Calculated properties

RS-DDH gives AlCu$_{2}$GaS$_{2}$Se$_{2}$ in P1 a calculated E$_{g}$ of 2.09 eV.
optB86b-vdW gives CdCu$_{2}$SSe$_{3}$Si in Cm a calculated E$_{g}$ of 0.51 eV.
hybrid DFT (HSE06) predicts that AgBS$_{2}$ in P2$_{1}$ has a calculated E$_{g}$ of 2.14 eV.
HSE06+D3(BJ) predicts that Hf4TeSe3 in I4mm has a calculated E$_{g}$ of 0.00 eV.